Compound & Theory & RA [fΩ m²] \\
\hline
S-doped Mo Σ5(310) grain boundary (substitution at the loose site) & LDA (SIESTA, unrelaxed, minimal basis) & 0.6809 \\
vacancy-containing (10-13) GB in Ru (tight site vacant) & r2SCAN (CP2K, on a learned potential's structure) & 0.5734 \\
Cu grain boundary (Σ5, twist, (100)) & LDA (SIESTA, unrelaxed, minimal basis) & 0.1154 \\
C-decorated (10-11) grain boundary of Ru (interstitial site no. 2) & LDA (CP2K, unrelaxed, basis: double-ζ polarised) & 0.4735 \\
coincidence site lattice boundary in iridium (Σ27, (115) boundary plane) & r2SCAN (our DFT code, on a learned potential's structure) & 0.58 \\
(510) Σ13 coincidence-site-lattice boundary of molybdenum with an interstitial carbon atom in hole 1 & LDA (CP2K, unrelaxed, basis: double-ζ polarised) & 0.6279 \\
a Σ9(221) grain boundary in Cu with S for its roomy atom & LDA (SIESTA, on a learned potential's structure, single-ζ) & 0.7509 \\
N-segregated Σ11(113) GB of Ir (2× cell, interstitial position 1) & LDA (CP2K, unrelaxed, minimal basis) & 0.2456 \\
(10-13) grain boundary in Ru with S substituted at the small-volume site & LDA (CP2K, unrelaxed, minimal basis) & 0.3885 \\
a Σ5(310) grain boundary in Mo with its tight atom taken out, in a 2-fold cell & LDA (SIESTA, unrelaxed, basis: double-ζ polarised) & 0.8739 \\
Σ5(310) GB in W with interstitial B at site 1 & LDA (SIESTA, unrelaxed, basis: double-ζ polarised, reach ang: 12, transmission mesh ang: 130) & 1.435 \\
O-decorated (10-12) grain boundary of Ru (interstitial site no. 1) & r2SCAN (CP2K, on a learned potential's structure, mesh ang: 32, transmission mesh ang: 130) & 0.7274 \\